Task: estimate the DFT-PBEsol result for BCCa4Co4Si2 [C2/m, #12].
Answer: E_f -0.3 eV per atom

Q: What does DFT-r2SCAN give for Ir2MoTa [I-4m2, #119] (remark: without LO-TO splitting)?
A: The highest-frequency Γ mode without LO–TO splitting is 202 cm-1.

Experiment gives Al (Fm-3m) a bulk modulus of 76 GPa (fcc, 298 K, from elastic constants).
Task: estimate the DFT (LDA) result for aluminium (Al) [Fm-3m, #225].
Answer: bulk modulus K 83 GPa

Task: estimate the DFT-PBEsol result for CsLiNaS4Ta [I-4, #82] (at 4 GPa) (remark: without LO-TO splitting).
Answer: highest-frequency Γ mode without LO–TO splitting 443 cm-1